Simulation summary

Crystal  Symmetry  observed  Theory  Superconducting temperature by anisotropic Eliashberg theory in r2SCAN [K]
hexagonal InZr3N2  P6_3/mmc, #194  -  anisotropic Eliashberg theory in r²SCAN  7.3
rock-salt VC  Fm-3m, #225  superconducting temperature = 3.2 K (NaCl type, after C+ ion implantation)  anisotropic Eliashberg theory in r²SCAN  19.7